r²SCAN predicts that P solute at the Σ9(114)[1-10] STGB in fcc Cu (solute swapped for a Cu atom 2.1 Å from the plane of the boundary, one per 1.08 nm² of boundary area) (remark: this method missed its lab check) has a segregation energy relative to a substitutional site in bulk Cu (negative = favorable segregation) of -0.20 eV.